Computed values

tetragonal SrFeHgGa2 (P4/mmm, #123) | SevenNet-0 (machine-learned potential) (remark: not the ground state) | bulk modulus: 57 GPa